Calculated properties

rev-vdW-DF2 predicts that a single Zn-for-Ti substitution 5.1 Å under the mixed Si–Ti termination of TiSi(210) (in the b < c < a setting) has a signed vertical distance of Zn above the clean slab's top atoms of -5.22 angstrom, an off-centre displacement of the zinc atom of 0.18 angstrom, a nearest-neighbor Zn–Si distance of 2.46 angstrom, a q<sub>Bader</sub>(Zn) of 0.25 e and a maximum host-atom displacement of 0.08 angstrom.

rev-vdW-DF2 gives Zn in place of one Si atom 5.6 Å below the Si-terminated ZrSi2(021) surface (axes c < a < b) a signed vertical distance of Zn above the clean slab's top atoms of -5.64 angstrom, an off-centre displacement of the zinc atom of 0.15 angstrom, a nearest-neighbor Zn–Si distance of 2.43 angstrom, a nearest-neighbor Zn–Zr distance of 2.74 angstrom, a q<sub>Bader</sub>(Zn) of -0.54 e and a maximum host-atom displacement of 0.15 angstrom.